Computed values

Task: estimate the r2SCAN result for the (11-3) facet of hafnium palladium germanide (HfPdGe) (P21/m) (PdGe3-terminated, with 2 Hf beneath).
Answer: WF 4.47 eV

Q: What does r2SCAN give for a (100)-oriented intermetallic Sr4Ca3Mg surface (P4/mmm) (terminated by half a layer of Sr, with Ca3Mg beneath)?
A: The WF is 2.72 eV.

Task: estimate the r2SCAN result for the (100) facet of molybdenum silicide (MoSi2) (Pnma) (Si-terminated, with Si and 2 Mo beneath).
Answer: WF 5.01 eV
Measurements on MoSi2 (I4/mmm) find a work function of 4.5 eV.

Q: What does r2SCAN give for the (0001) surface of LaScCu2Si2 (P-3m1) (ending in Si over Cu)?
A: The WF is 5.05 eV.

Task: estimate the r2SCAN result for the (10-11) surface of Pt2Sn3 (P63/mmc) (ending in Sn over Sn).
Answer: WF 4.54 eV

Task: estimate the r2SCAN result for a (110)-oriented intermetallic Ir3Sn7 surface (Im-3m) (Sn-terminated, with Ir beneath).
Answer: WF 4.53 eV

Task: estimate the r2SCAN result for a (001)-oriented intermetallic Y2IrIn8 surface (P4/mmm) (YIn-terminated, with 2 In beneath).
Answer: WF 3.71 eV

Task: estimate the r2SCAN result for a (110)-oriented intermetallic CaLa5Y6 surface (C2/m) (Ca-terminated, with Y beneath).
Answer: WF 2.81 eV

Q: What does r2SCAN give for a (001)-oriented FeB-type EuCu surface (Cu-terminated, with Eu beneath)?
A: The WF is 2.64 eV.

Q: What does r2SCAN+rVV10 give for a (10-1)-oriented Ge3SbSe6 surface (P21/m) (Se-terminated, with Ge beneath)?
A: The WF is 5.03 eV.

Q: What does r2SCAN give for a (110)-oriented intermetallic EuTl3 surface (Pm-3m) (terminated by 2 Tl, with EuTl beneath)?
A: The WF is 3.77 eV.

Task: estimate the r2SCAN result for a (101)-oriented intermetallic RhPt4 surface (I4/m) (Pt-terminated, with Pt, Pt and Pt beneath).
Answer: WF 5.33 eV

Q: What does r2SCAN give for the (20-1) facet of chromium arsenide (Cr4As3) (Cm) (Cr-terminated, with CrAs beneath)?
A: The WF is 3.90 eV.

Task: estimate the r2SCAN result for a (100)-oriented intermetallic ThMg2 surface (Fd-3m) (Th-terminated, with 2 Mg beneath).
Answer: WF 3.27 eV

Task: estimate the r2SCAN result for the (210) facet of zirconium manganese phosphide (ZrMnP) (Pnma) (P-terminated, with Zr beneath).
Answer: WF 3.96 eV

Q: What does r2SCAN give for the (0001) facet of strontium nickel copper silicide (Sr2Ni3CuSi2) (P3m1) (Cu-terminated, with Si beneath)?
A: The WF is 4.84 eV.

Q: What does r2SCAN give for the (210) facet of yttrium zinc nitride (Y3ZnN) (Pm-3m) (Y2N-terminated, with YZn beneath)?
A: The WF is 2.62 eV.

Q: What does r2SCAN give for the (100) facet of gadolinium copper arsenide (GdCuAs2) (P4/nmm) (GdCuAs2-terminated, with GdCuAs2 beneath)?
A: The WF is 3.93 eV.

Task: estimate the r2SCAN result for a (101)-oriented intermetallic Mn5Sn7 surface (I4mm) (Mn-terminated, with Sn beneath).
Answer: WF 4.26 eV

Q: What does r2SCAN give for the (100) facet of yttrium carbide (Y4C3) (I-43d) (terminated by half a layer of C, with 2 Y beneath)?
A: The WF is 2.55 eV.

Task: estimate the r2SCAN result for a (110)-oriented α″-Fe8N surface (terminated by 4 Fe, with Fe4N beneath).
Answer: WF 4.78 eV

Q: What does r2SCAN give for the (111) surface of B2 RhGa (Pm-3m) (ending in half a plane of Rh over Ga)?
A: The WF is 4.76 eV.

Task: estimate the r2SCAN result for a (10-10)-oriented intermetallic Ni2Ga surface (P63/mmc) (NiGa-terminated, with 2 Ni beneath).
Answer: WF 4.69 eV

Q: What does r2SCAN give for a (100)-oriented oP10-CrB4 surface (terminated by half a layer of Cr, with B beneath)?
A: The WF is 4.17 eV.

Q: What does r2SCAN give for a (0001)-oriented Zr5Ge3N surface (P63/mcm) (Zr2N-terminated, with Zr3Ge3 beneath)?
A: The WF is 2.57 eV.

Q: What does r2SCAN give for a (010)-oriented intermetallic Y2Pt surface (Pnma) (Y2Pt-terminated, with Y2Pt beneath)?
A: The WF is 3.14 eV.

Task: estimate the r2SCAN result for the (210) surface of CuTe2 (Pa-3) (ending in 0.5 Te (out of 2 Te) over Cu, 2 Te and Cu).
Answer: WF 5.08 eV

Q: What does r2SCAN give for a (10-1)-oriented intermetallic V2CuAl surface (P21/m) (terminated by half a layer of Al, with Cu beneath)?
A: The WF is 4.30 eV.

Task: estimate the r2SCAN result for a (110)-oriented Cu3Au-type Ni3Sn surface (terminated by half a layer of Ni, with NiSn beneath).
Answer: WF 4.20 eV

Q: What does r2SCAN give for a (110)-oriented T-phase Mg3Mn2Al18 surface (Mg2MnAl4-terminated, with 5 Al beneath)?
A: The WF is 4.06 eV.

Q: What does r2SCAN give for the (10-10) facet of sodium platinum boride (NaPt3B) (P6/mmm) (Na2Pt2-terminated, with B beneath)?
A: The WF is 4.07 eV.

Task: estimate the r2SCAN result for the (0001) surface of hexagonal FeGe (P6/mmm) (ending in Fe3Ge over 2 Ge).
Answer: WF 5.03 eV